Simulation summary

A neutral Ge vacancy in SrPd2Ge2 (I4/mmm) (25-atom cell) was studied in LAK, where its DOS within ~0.4 eV of EF equals 0.487 states/eV per atom. Pb replacing Na in C15 Au2Na (1 of 8 replaced) was studied in PBE+D3(BJ), where its DOS within ~0.4 eV of EF equals 0.298 states/eV per atom. zirconium trialuminide (Fmmm, No. 69) was studied in DFT (PBE), where its DOS within ~0.4 eV of EF equals 0.286 states/eV per atom. YSc3B8 (P6/mmm, No. 191) was studied in DFT (PBEsol), where its DOS within ~0.4 eV of EF equals 0.302 states/eV per atom. Sn2Si5C5 (Cm) was studied in DFT (PBEsol), where its DOS within ~0.4 eV of EF equals 0.186 states/eV per atom. As replacing Te (next to 3 Ta) in TaWSe2Te2 (P3m1, No. 156) (1 of 8 replaced) was studied in r²SCAN+D3(BJ), where its DOS within ~0.4 eV of EF equals 0.385 states/eV per atom. Within r2SCAN meta-GGA, ordered Hf0.25Zr0.75N (Cmmm, No. 65) is found to have a DOS within ~0.4 eV of EF of 0.318 states/eV per atom. Within DFT (PBE), Nb2FeNiS2 (Pm, No. 6) (remark: doubtful) is found to have a DOS within ~0.4 eV of EF of 0.426 states/eV per atom. ordered Sn0.875Ge0.125 (P-43m, No. 215) was studied in DFT (PBE), where its DOS within ~0.4 eV of EF equals 0.113 states/eV per atom. FeCoPt2 (Cmmm, No. 65) was studied in DFT (PBEsol), where its DOS within ~0.4 eV of EF equals 0.988 states/eV per atom, its spin polarization P close to the Fermi level equals -47.11 % and its maximum atom-resolved spin moment equals 2.960 μB. A neutral B vacancy defect in AlB2-type zirconium diboride (calculated in a cell of 24 atoms) was studied in SCAN, where its DOS within ~0.4 eV of EF equals 0.254 states/eV per atom. molybdenum mononitride (P63/mmc, No. 194) was studied in r2SCAN meta-GGA, where its DOS within ~0.4 eV of EF equals 0.380 states/eV per atom. A neutral H interstitial in 1T-TiSe2 (P-3m1) (27-atom cell) was studied in PBE+D3(BJ), where its DOS within ~0.4 eV of EF equals 0.349 states/eV per atom. Within r2SCAN meta-GGA, Hf replacing Zr in C15 ZrMo2 (Fd-3m, No. 227) (x_Hf = 25%) is found to have a DOS within ~0.4 eV of EF of 0.560 states/eV per atom. Within DFT (PBEsol), a neutral N vacancy defect in cubic zirconium nitride (calculated in a cell of 32 atoms) is found to have a DOS within ~0.4 eV of EF of 0.348 states/eV per atom. Within DFT (PBE), Nb replacing Zr in ordered Zr0.5Ti0.5N (C2/m, No. 12) (x_Nb = 25%) is found to have a DOS within ~0.4 eV of EF of 0.402 states/eV per atom.